First-principles data

## BaAg2Te2 (Pnma, #62)
r2SCAN+rVV10 and r2SCAN results
peak center of the strongest Raman line: 133 cm^-1
percent area of the most intense Raman band: 49
Raman scattering efficiency S of the strongest mode: 2600 ×10⁻⁹ per cm per sr
total Raman scattering efficiency: 5500 ×10⁻⁹ per cm per sr
average electronic dielectric constant: 9.10